DFT (PBE) predicts that HfTiSiGe (space group Pmm2, orthorhombic) has a N(E) within ~0.2 eV of E$_{F}$ of 0.514 states/eV per atom.
DFT (LDA) predicts that TiVGe$_{4}$ (space group F222, orthorhombic) (-2.4% (001) biaxial strain) has a N(E) within ~0.2 eV of E$_{F}$ of 0.362 states/eV per atom and a mean in-plane normal stress in the tension-positive convention of -6.976 GPa.
DFT (PBE) predicts that NbVP2 (space group Imm2) (-4.5% biaxial strain in the (001) plane, other dimensions held) has a N(E) within ~0.2 eV of E$_{F}$ of 0.262 states/eV per atom, an average v$_{F}$ of 2.809 10⁵ m/s, a strain energy E$_{s}$ of 95.55 meV/atom and a mean in-plane normal stress in the tension-positive convention of -25.44 GPa.
DFT (PBEsol) predicts that HgCdSeTe (space group Amm2, orthorhombic) has a N(E) within ~0.2 eV of E$_{F}$ of 0.239 states/eV per atom and an average v$_{F}$ of 7.205 10⁵ m/s.